Computed values

Q: What does r²SCAN give for Hf2Pd3Cu3 (space group R32)?
A: The average Bader charge of Hf is 1.71 e, the average Bader charge of Pd is -0.79 e and the average Bader charge of Cu is -0.34 e.